ordered Cs0.5K0.5NaTe0.75Se0.25 in Pm by HSE06 -> mean distance from Te to its 4 nearest neighbours 3.139 Å, mean distance from Se to its 4 nearest neighbours 3.000 Å
Sn2GeTeSe3 in Cm by PBEsol -> mean distance from Te to its 4 nearest neighbours 2.959 Å, mean distance from Se to its 4 nearest neighbours 2.820 Å
Cd2Hg4Zn6Te9Se3 in Fmm2 by r²SCAN -> mean distance from Te to its 4 nearest neighbours 2.751 Å
MgZn5STe5 in Pm by HSE06 -> mean distance from Te to its 4 nearest neighbours 2.669 Å